{"compound": "Li2Sr3Sc2O5S2", "space_group": "I4/mmm", "system": "(105) surface", "method": "DFT (r2SCAN)", "ionization potential [eV]": 4.00}
{"compound": "monoclinic NaBaBS₃", "space_group": "P2₁/c", "system": "(001) surface", "method": "r2SCAN+rVV10", "ionization potential [eV]": 4.80}
{"compound": "monoclinic S₂N₂", "space_group": "P2₁/c", "system": "(011) surface", "method": "r2SCAN+rVV10", "ionization potential [eV]": 6.63}
{"compound": "chalcopyrite ZnSiAs₂", "system": "(110) surface", "method": "DFT (r2SCAN)", "ionization potential [eV]": 5.38}
{"compound": "YGa3N4", "space_group": "Cm", "system": "(010) surface", "method": "DFT (r2SCAN)", "ionization potential [eV]": 4.37}
{"compound": "tetragonal Mg₄VO₅", "space_group": "I4/m", "system": "(001) surface", "method": "r2SCAN+U", "ionization potential [eV]": 2.42}
{"compound": "monoclinic EuSnI₄", "space_group": "P2/m", "system": "(100) surface", "method": "DFT (r2SCAN)", "ionization potential [eV]": 4.28}
{"compound": "rhombohedral RbScS₂", "space_group": "R3̄m", "system": "(101̄4) surface", "method": "DFT (r2SCAN)", "ionization potential [eV]": 4.63}
{"compound": "orthorhombic TiO(SO₄)·H₂O", "space_group": "P2₁2₁2₁", "system": "(101) surface", "method": "r2SCAN+rVV10", "ionization potential [eV]": 7.93}
{"compound": "orthorhombic RbGe₃As₃", "space_group": "Pnma", "system": "(001) surface", "method": "DFT (r2SCAN)", "ionization potential [eV]": 3.00}
{"compound": "orthorhombic VRe₂O₉", "space_group": "Cmc2₁", "system": "(010) surface", "method": "r2SCAN+rVV10", "ionization potential [eV]": 6.80}
{"compound": "breyite (CaSiO₃)", "space_group": "P1̄", "system": "(001) surface", "method": "DFT (r2SCAN)", "ionization potential [eV]": 6.59}